formula, space group, case, functional, result
TaMo, Fd-3m, on the lattice of WMo, r2SCAN, mean distance to the nearest neighbour 2.736 Å; mean distance from the Ta site to its 8 nearest neighbours 2.736 Å
V2PdCu, P4/mmm, +3% shear strain between [001] and [110], PBEsol, density of states within about 0.2 eV of the Fermi level 0.980 states/eV per atom; mean Fermi velocity 3.120 10⁵ m/s; energy relative to the unstrained cell 4.502 meV/atom; shear stress 3.710 GPa
C10H10F6IN2P, C2/m, "-1.5% biaxial strain in the (100) plane, other dimensions held", r2SCAN+D3(BJ), calculated band gap 3.81 eV
Mo2NbSnS8 (molybdenum niobium tin sulfide), Amm2, -1.6% uniaxial strain along [001], r2SCAN+D3(BJ), "density of states within about 0.4 eV of the Fermi level 0.364 states/eV per atom; energy relative to the unstrained cell 1.692 meV/atom; uniaxial stress, positive in tension -1.847 GPa"